Simulation summary

## the gas-phase reaction BiH2(nPr) → BiH2 + nPr
a collision-limit estimate on ωB97M(2)//PBE0-D3(BJ) results
remark: not checked against measurements
upper-limit estimate of log10(k∞ / s⁻¹) at T = 200 °C: -3.1
upper-limit estimate of log10(k∞ / s⁻¹) at T = 300 °C: 0.8
upper-limit estimate of log10(k∞ / s⁻¹) at T = 400 °C: 3.4

## gas-phase reaction TeEtCl → TeCl + Et
a collision-limit estimate on PBE0-D3(BJ) results
remark: not checked against measurements; spin-orbit coupling is treated only roughly
upper-limit estimate of log10(k∞ / s⁻¹) at T = 200 °C: -4.8
upper-limit estimate of log10(k∞ / s⁻¹) at T = 300 °C: -0.7
upper-limit estimate of log10(k∞ / s⁻¹) at T = 400 °C: 2.1